Calculated properties

gaseous Si(nBu)Cl3, name: butyltrichlorosilane | ωB97X-D3(BJ) | stockholder (Hirshfeld) charge on Si: 0.36 e | Hirshfeld charge on the butyl ligand: -0.02 e | partial charge per Cl atom (Hirshfeld): -0.11 e
gaseous SiF3O⁺, triplet, cation of: trifluorosiloxy radical | ωB97X-D3(BJ) | stockholder (Hirshfeld) charge on Si: 0.88 e | stockholder (Hirshfeld) charge on O: 0.39 e | partial charge per F atom (Hirshfeld): -0.09 e | Hirshfeld spin population on the Si atom: 0.05 | Hirshfeld spin population on the O atom: 1.91 | unpaired spin population on each fluorine from Hirshfeld analysis: 0.01
gaseous SiHBr3⁻, doublet, anion of: tribromosilane | ωB97X-D3(BJ) | stockholder (Hirshfeld) charge on Si: 0.08 e | stockholder (Hirshfeld) charge on H: -0.10 e | Hirshfeld q_min(Br): -0.37 e | most positive bromine Hirshfeld atomic charge: -0.25 e | Hirshfeld spin population on the Si atom: 0.50 | Hirshfeld spin population on the H atom: 0.02
gaseous SiF4(py)⁻, doublet, anion of: tetrafluoro(pyridine)silicon | ωB97X-D3(BJ) | stockholder (Hirshfeld) charge on Si: 0.49 e | partial charge per F atom (Hirshfeld): -0.27 e | Hirshfeld charge on the pyridine ligand: -0.42 e | Hirshfeld spin population on the Si atom: 0.03 | unpaired spin population on each fluorine from Hirshfeld analysis: 0.00 | Hirshfeld spin population on the pyridine ligand: 0.96